- monoclinic HfO$_{2}$, defect pair of an Al dopant on a Hf site and a Nb dopant on a Hf site, charge -1, spin 1/2, about C1 symmetry, nucleus: Nb with 7 O at 2.02 to 2.25 Å, part of the defect and with the most spin: DD-PBE0 on HSE06 geometries (remark: transition-metal guests' couplings missed their lab check; the orbital term is left out, and may be large) dipolar ⁹³Nb hyperfine coupling T (A∥ = A$_{iso}$ + 2T) 105 MHz
- m-ZrO$_{2}$, defect pair of a F dopant on an O site and a Nb dopant on a Zr site, charge +1, spin 1/2, on the O site with 3 Zr at a mean 2.09 Å, about C1 symmetry, nucleus: Nb with 6 O at 1.99 to 2.22 Å and 1 F at 2.23 Å, part of the defect and with the most spin: DD-PBE0 on HSE06 geometries (remark: transition-metal guests' couplings missed their lab check; the orbital term is left out, and may be large) dipolar ⁹³Nb hyperfine coupling T (A∥ = A$_{iso}$ + 2T) -109 MHz